Cd substituting for Al (site 2 of 3) in ScGa3Al3N7 [Cm] (1 in 9) was studied in PBEsol+SOC, where its M_tot per cell equals 0.998 Bohr magnetons, its max. atomic spin moment m_s equals 0.261 Bohr magnetons and its maximum magnitude of the site-projected orbital moment equals 0.004 Bohr magnetons.
A (112̄0) slab of Be₂HgZnTe₄ [P3m1, trigonal] (10.4 Å thick) was studied in HSE, where its electron affinity χ equals 3.31 eV.
Within r²SCAN, Ge substituting for As (next to 2 Bi and 4 Sb) in BiSbAs2 [Pm] (1 in 16) is found to have a substitutional energy of 0.42 eV.
Within GGA-PBEsol, a substitutional tin impurity at the silicon site in ZrNi₂Si₂ [I4/mmm, tetragonal] (site fraction 1/10) is found to have a DOS within ~0.4 eV of E_F of 0.603 states/eV per atom.
Within LAK, a substitutional rhenium impurity at the iridium site in iridium oxide [P4₂/mnm, tetragonal] (site fraction 1/8) (remark: doubtful) is found to have a M_tot per cell of 0.531 Bohr magnetons.
Within optB88-vdW, the (10-10) surface of Hf3AuCu2Zn3 [P-62m] (6.0 Å film) is found to have a DOS within ~0.2 eV of E_F of 1.198 states/eV per atom.
A (0 0 1) slab of Ti₄SnTe₈ [F4̄3m, cubic] (5.6 Å thick) was studied in HSE, where its magnetization M equals 0.15 μB/atom.
Within mBJ, Mg₅S₄Te [I4/m, tetragonal] is found to have a theoretical band gap of 3.10 eV.